HSE06 gives the Ga_{Al} defect in NbMnIrAl [F-43m, #216] (12.5% Ga) (remark: doubtful: the average over energy may be far from the value at the Fermi level itself, and can even change the other way) a DOS near EF (about ±0.4 eV) of 0.013 states/eV per atom. OFR2 gives the neutral V_{In} defect in Pt5InBi [P4/mmm, #123] (28-atom cell, from the pure elements) (remark: doubtful: it includes the strain energy of another functional's geometry) a formation enthalpy of 2.67 eV. LDA gives MnNi2 [I41/amd, #141] a net magnetization of 1.49 Bohr magnetons per atom. r2SCAN+rVV10 gives the Sb_{Nb} defect in cubic Laves phase NbCr2 (1 in 8) a DOS near EF (about ±0.4 eV) of 0.907 states/eV per atom. r2SCAN+D3(BJ)-ATM predicts that CaBi2O4 [C2/m, #12] has a computed energy gap of 2.22 eV. rev-vdW-DF2 gives a (1 1 0) slab of BaSrTe2 [P4/mmm, #123] (17.0 Å film) an EA of 2.87 eV. PBEsol gives the neutral Ca_{Mg} defect in Ca2MgAu [P4/mmm, #123] (32-atom cell) a DOS near EF (about ±0.4 eV) of 0.705 states/eV per atom. BEEF-vdW gives Ir3Cu2 [R-3m] a DOS near EF (about ±0.4 eV) of 0.895 states/eV per atom. r2SCAN+D4 predicts that the neutral V_{Se} defect in Bi4SeS2 [R-3m, #166] (28-atom cell) has a DOS near EF (about ±0.4 eV) of 0.254 states/eV per atom. PET-OMat-S (machine-learned potential) predicts that a neutral Y-on-Lu antisite in YLuO3 [R3c] (30-atom cell, from the pure elements) has a formation enthalpy of 0.31 eV. r2SCAN+D3(BJ) predicts that a (11-20) slab of MgScCu2Ga2 [P-3m1, #164] (10.6 Å film) has a work function Φ of 4.24 eV. DD-RSH-CAM predicts that the Nb_{Sn} defect in La2Sn2O7 (lanthanum stannate) [Fd-3m, #227] (1 in 8) has a computed widest gap in the density of states around EF of 3.154 eV, a computed energy separation between the highest filled and lowest empty states of 2.568 eV, a total spin magnetic moment of the cell of 1 μ_B and a highest spin magnetic moment among all atomic sites of 0.598 μ_B. In the lab, undoped La2Sn2O7 (pyrochlore, Fd-3m) shows a band gap of 4.3 eV. PBEsol predicts that BaIrAs2 [Cmcm, #63] has a DOS near EF (about ±0.2 eV) of 0.448 states/eV per atom, an isotropic shear modulus μ (Hill approximation) of 34.21 GPa, a Young's modulus (Voigt–Reuss–Hill average) of 90.60 GPa, a Hill-averaged Poisson ratio of 0.324, a longitudinal wave speed cL in a polycrystal of 3.826 km s⁻¹ and a polycrystalline shear wave velocity of 1.952 km s⁻¹. HISS predicts that 6R-tantalum disulphide has a DOS near EF (about ±0.4 eV) of 0.430 states/eV per atom. OFR2 gives TmH3 (thulium(III) hydride) [P63/mmc, #194] a net magnetization of 0.45 Bohr magnetons per atom. HSE06 predicts that the Sn_{Al} defect (next to 6 Al, 1 Pt and 7 Rh) in Rh5PtAl6 [C2/m, #12] (1 in 18) (remark: doubtful: it includes the strain energy of another functional's geometry) has a ΔE_sub of 2.09 eV. r2SCAN0 gives Hf2IrRhAs2 [P-4m2] a computed energy gap of 1.57 eV. HISS gives Zn2SiGeP3Sb [P1] a volume of 21.1 Å3/atom. r2SCAN+SOC gives the neutral V_{Ga} defect (site 2 of 3) in Y2RuIr3Ga4 [P-4m2, #115] (30-atom cell) a DOS near EF (about ±0.4 eV) of 0.541 states/eV per atom. r2SCAN predicts that Y6GeTe3Se2 [C2/m] has a unit cell dimension a of 7.283 angstrom, a length of lattice vector b of 12.60 angstrom and a c lattice constant of 7.458 angstrom. LDA gives LaCo3CuC [P6/mmm, #191] a DOS near EF (about ±0.4 eV) of 0.936 states/eV per atom. rVV10 gives AsSBr [P21/m, #11] a volume of 25.9 Å3/atom. WC predicts that the neutral Vac_{Y} defect (6-fold site) in Y3VO7 [C2221, #20] (44-atom cell) has a total spin magnetic moment of the cell of 3 μ_B and a highest spin magnetic moment among all atomic sites of 0.623 μ_B. PET-OMat-S (machine-learned potential) gives the neutral V_{Si} defect (site 1 of 2) in W3MoSi2C6 [P3m1, #156] (48-atom cell, from the pure elements) a formation enthalpy of 4.14 eV.